{"compound": "MnCoNi14", "space_group": "Amm2", "system": "-3.6% uniaxial strain along [010], other dimensions held", "method": "HSE06", "magnetic moment [Bohr magnetons per atom]": 1.07}